formula, symmetry, functional, resistivity at 300 K [μΩ cm]
ScMgAu2, P4/mmm, r2SCAN, 13.8
Ti2NbGaH, P4/mmm, r2SCAN, 79.9
DyScSb2, R-3m, r2SCAN, 19.1
RhBi3, Pnma, r2SCAN, 86.5